Calculated properties

Au2 Cd1 Se4 Si1 (I-42m) / r²SCAN (remark: without LO-TO splitting) / highest-frequency Γ mode without LO–TO splitting 384 1/cm
MoNi6Zn (P4/mmm), on the lattice of MoPd6Zn / r²SCAN (remark: without LO-TO splitting) / highest-frequency Γ mode without LO–TO splitting 183 1/cm